ZrPt6Ag (P4/mmm) by PBEsol -> lattice constant a 3.974 Å, lattice constant c 7.910 Å, density 18.20 g/cm³, mean distance to the nearest neighbour 2.799 Å, mean distance from Zr to its 12 nearest neighbours 2.800 Å
Hf2Nb2CN2 (Imm2) by r2SCAN -> lattice constant a 4.480 Å, lattice constant b 4.484 Å, lattice constant c 8.957 Å, density 10.76 g/cm³, mean distance to the nearest neighbour 2.176 Å, shortest distance between two atoms 2.126 Å
Mg2Ir2Al (Immm) by r2SCAN -> lattice constant a 3.858 Å, lattice constant b 5.589 Å, lattice constant c 7.778 Å
HfCo8 (I4/mmm) by PBEsol -> lattice constant a 7.573 Å, lattice constant c 3.568 Å
ordered CdSnP0.5Sb1.5 (C2) by r2SCAN -> lattice constant a 14.05 Å, lattice constant b 6.435 Å, lattice constant c 6.376 Å, β of the conventional cell 116.2 °
Ca2LaFeO6 (R-3) by r2SCAN (remark: not the ground state) -> lattice constant a 5.829 Å, lattice constant c 13.45 Å
L12 FePt3 (Pm-3m), substitutional Mg on the Fe site (Mg_Fe), 1 in 8 by PBEsol (remark: not the ground state) -> lattice constant a 3.862 Å, mean distance from the doped site to its 12 nearest neighbours 2.762 Å, change in volume per atom 0.458 %
ordered Ge2.5Si1.5C3 (Cm), substitutional P on the Ge site (P_Ge) (site 4 of 5), 1 in 15 by PBEsol -> lattice constant a 5.510 Å, lattice constant b 3.181 Å, lattice constant c 19.95 Å, mean distance from the doped site to its 3 nearest neighbours 1.870 Å, change in volume per atom -1.164 %